Calculated properties

Task: estimate the optB88-vdW//r2SCAN+rVV10 result for the reaction acetone → C3H5O* + H* (by C-H scission) on pristine Mo(110) (1.12 nm² supercell) (remark: r2SCAN+rVV10 missed its lab check on barriers).
Answer: transition-state energy relative to the separated reactants -1.42 eV

Task: estimate the r2SCAN+rVV10 result for the reaction O-GaMe2* + H2O → O-GaMe(OH)* + CH4 (co-reactant's ligand exchange; following O-H* + GaMe3 → O-GaMe2* + CH4; the grafted Ga is bonded to one O and one OH of the surface) on α-cristobalite SiO$_{2}$(101) with single silanols (one OH per surface Si) at 4.9 per nm² (1.63 nm² surface cell).
Answer: lower limit of the transition-state imaginary frequency 1094 cm⁻¹

Q: What does LAK on r2SCAN geometries give for an O atom (bonded to 2 In and 1 Ga; 3.82 Å from the defect) at an O vacancy (charge 0; the missing O was bonded to 1 Ga and 2 Zn; nearest metals Ga at 1.5 Å, Zn at 1.5 Å, Zn at 2.2 Å, Ga at 3.2 Å and Ga at 3.6 Å) in am-InGaZnO$_{4}$ (remark: such values missed their lab check; a learned potential made the glass)?
A: The ¹⁷O C_Q is -4.48 MHz.

Task: estimate the ωB97M-V//ωB97X-D3(BJ) result for gaseous C6H4F (SMILES Fc1[c]cccc1) (remark: not checked against measurements).
Answer: adiabatic ionisation potential (AIP) 8.86 eV

Task: estimate the r²SCAN result for a Zn atom (bonded to 5 O; to 4 O without the defect; 3.60 Å from the defect) at an O vacancy holding one H (charge -1; as H on metal; the missing O was bonded to 4 Zn; nearest metals Zn at 1.8 Å, Zn at 1.9 Å, Zn at 2.2 Å, Zn at 2.8 Å and Zn at 3.4 Å) in a-InZnO (In:Zn = 1:5) (remark: such values missed their lab check; a learned potential made the glass; it may ionize in a larger cell; metals trap two of the electrons, and in HSE06 such forms are almost never as stable as charge +1).
Answer: QCC C_Q for Zn-67 20.5 MHz and η (EFG) 0.42

Q: What does rev-vdW-DF2 give for the step Ru(CH$_{2}$CHCH$_{2}$)* + H* ⟶ CH$_{3}$CHCH$_{2}$* + Ru* on the Ru(0001) slab (remark: the saddle is only one stage's, and another may be higher; DFT didn't follow the whole path)?
A: The stretched Ru-C bond length in the TS geometry (bond breaking) is 2.80 Å, the forming C-H bond distance at the TS is 1.12 Å, the magnitude of the imaginary frequency at the transition state in the rigid-slab approximation is 90 cm⁻¹, the q$_{Bader}$(ads) at the TS is -0.27 e and the ΔE$_{ZPE}$‡ for the forward reaction is 0.03 eV.

Q: What does GGA-PBEsol give for polar orthorhombic (Pca21) ZrO2 with Sn on 18.8% of the cation sites (stress-free, one quasi-random Zr26Sn6O64 cell, lowest unconstrained path found for polarization reversal in 32 formula units) (remark: not checked against measurements)?
A: The polarisation switching barrier is 26.5 meV per formula unit.

Task: estimate the r²SCAN result for B4 Al$_{0.75}$Sc$_{0.25}$N with 8.33% As occupancy of the anion site (unstressed, disorder represented by a single Al$_{36}$Sc$_{12}$N$_{44}$As$_{4}$ quasirandom cell) (remark: not checked against measurements).
Answer: a 3.303 Å and cell length c 5.064 Å

Q: What does HSE give for an H-occupied O vacancy in amorphous In-Zn oxide with In:Zn = 1:3 (remark: a learned potential made the glass; not checked against measurements; only 10 of 21 sites gave a value; in r2SCAN it would probably ionise first at some sites)?
A: The site-to-site standard deviation of the lowest H hopping barrier, metal-to-metal hops, q = +1 is 0.57 eV.

Task: estimate the r2SCAN-D4//rev-vdW-DF2 result for solid Ir(C11H18P)(CO) (C11H18P has SMILES CCP(CC)CCc1cc[cH-]c1) (molecular crystal, space group Pna21, 4 formula units per primitive cell, hypothetical packing copied from the Rh analogue) (remark: the same calculation in rev-vdW-DF2 missed its lab check on differences between like compounds).
Answer: E$_{sub}$ (no ZPE or thermal corrections) 113.8 kJ mol⁻¹, Δ$_{sub}$H at 298 K (approximated by static Δ$_{sub}$E − 2RT) 108.9 kJ mol⁻¹ and DFT-D4 dispersion term in the electronic sublimation energy 65.3 kJ mol⁻¹

Task: estimate the RPBE ΔSCF on r2SCAN+rVV10 geometries result for an F atom (bonded to Mo, and to Ir of the surface; one of 3 alike) of intact adsorbed MoF6 on bare Ir(111) surface (surface concentration Γ = 0.98 nm⁻²) (remark: its lab check passed, but had no case like this; partly dissociated, with a bond stretched by over 18%).
Answer: F 1s core-level binding energy relative to E$_{F}$ (calibrated against one experimental peak) 682.98 eV

Task: estimate the CCSD(T)//ωB97X-D3(BJ) result for Cl-atom loss on electron ionization of gaseous Si(SiH$_{3}$)Cl (products: Si(SiH$_{3}$)⁺ + Cl + 2 e⁻) (remark: not checked against measurements).
Answer: thermodynamic threshold energy at 0 K 11.92 eV

Task: estimate the r2SCAN+rVV10 result for the reaction O-H* + Zr(NMe2)4 → O-Zr(NMe2)3* + HNMe2 (first ligand exchange) on monoclinic HfO$_{2}$($\bar{1}$11) with hydroxyl coverages of 2.3 OH/nm² (terminal) and 2.3 OH/nm² (bridging) (1.31 nm² surface cell).
Answer: Bader charge on the reacting Zr atom in the transition state 2.49 e and Bader charge on the reacting N atom in the transition state -1.19 e

Task: estimate the r2SCAN with semicore states result for an O atom (bonded to 1 In and 2 Ga at 1.80 to 2.10 Å) in amorphous In-Ga-Zn oxide (In:Ga:Zn = 1:2:1) (defect-free, quenched sample 1) (remark: such values missed their lab check; a learned potential made the glass).
Answer: ¹⁷O C_Q 3.82 MHz

Q: What does HSE06+rVV10 on r2SCAN+rVV10 geometries give for Zn adatom on freestanding h-BN monolayer with a one-ring, six-atom pore, 6 rim atoms each bonded to one H (remark: not checked against measurements)?
A: The E$_{b}$ for penetration through the sheet, from the landing site is 1.67 eV.

Q: What does LC-ωPBE-D3(BJ)/SMD//B3LYP-D4 with no outer waters and a literature proton hydration energy give for [TaF$_{4}$(OH)$_{2}$]⁻ = [TaOF$_{4}$(OH)]²⁻ + H⁺ (aqueous) (remark: the same calculation in ωB97M-V/SMD missed its lab check; the method's mean absolute error on like measurements is 4.1 log units)?
A: The pKa (25 °C) is 11.7.